## FeB-type titanium monosilicide in Pnma, hafnium substitutional on titanium (HfTi), 12.5% Hf
PBEsol results
unit-cell parameter a: 6.512 angstrom
b: 3.639 angstrom
cell parameter along the c axis: 5.000 angstrom
average distance from the impurity site to the 7 nearest atoms: 2.662 angstrom
volumetric strain based on volume per atom: 2.126 %

## nevskite (bismuth monoselenide)
PBE+D3(BJ) results
unit-cell parameter a: 4.214 angstrom
cell parameter along the c axis: 22.64 angstrom
measured: a = 5.99 Å (298 K)